DFT results

We ran r²SCAN on Ru2Ga3 in I4/mmm (+1.5% uniaxial strain along [100]) (remark: without LO-TO splitting) and found that its ω_max(Γ) is 241 cm-1.